Task: estimate the optB88-vdW result for GaAl4As5 in Cm (remark: doubtful: it includes the strain energy of another functional's geometry).
Answer: formation energy per atom -0.56 eV/atom

Task: estimate the DFT-PBE result for ordered AgBr0.75Cl0.25 in Pm-3m, cubic.
Answer: formation energy per atom -0.40 eV/atom

Q: What does DFT-PBEsol give for Tl2Ga2TeSe3 in Fmm2, orthorhombic?
A: The formation energy per atom is -0.47 eV/atom.

Q: What does PET-OMat-S (machine-learned potential) give for TaZrTe3S in Pm, monoclinic (remark: doubtful: it includes the strain energy of another functional's geometry)?
A: The formation energy per atom is -0.74 eV/atom.

Task: estimate the r²SCAN+rVV10 result for GeSn2N4 in R3m, rhombohedral (remark: doubtful: it includes the strain energy of another functional's geometry).
Answer: formation energy per atom 0.03 eV/atom

Q: What does DFT-PBE give for Hf3Zr3Al2N2 in Amm2, orthorhombic (remark: doubtful: it includes the strain energy of another functional's geometry)?
A: The formation energy per atom is -0.98 eV/atom.

Q: What does rVV10 give for a 2D sheet of aluminum nitride (AlN) in P-6m2, hexagonal (1 layer)?
A: The formation energy per atom is -0.95 eV/atom.

Task: estimate the optB88-vdW result for Bi3SbS2Te2Se2 in Cm, monoclinic (remark: doubtful: it includes the strain energy of another functional's geometry).
Answer: formation energy per atom -0.35 eV/atom